DFT results

- Si occupying one C site near the interface between (11-20)-oriented 4H-SiC and its SiO2 overlayer, 3.7 Å into the 4H-SiC from interface 2, at a site bonded to 4 Si: DFT-HSE06 (remark: one site in one model; includes a wider rearrangement of the stack; not converged with the cell's size; its depth differs with its charge; this method missed its lab check) E_opt(+4 → +3) above EV of 4H-SiC 1.42 eV, lattice relaxation energy following the vertical +4 → +3 transition 0.62 eV, E_opt(+3 → +4) above EV of 4H-SiC 0.27 eV, lattice relaxation energy following the vertical +3 → +4 transition 0.53 eV, configuration coordinate displacement ΔQ for the +4/+3 transition 2.2 amu^½ Å